DFT results

Formula, Space group, Theory, N(EF) including spin-orbit coupling [per eV per atom], Cohesive energy per atom with spin-orbit coupling (SOC) [eV/atom]
HfMn11B, P1, r²SCAN, 0.64, 3.66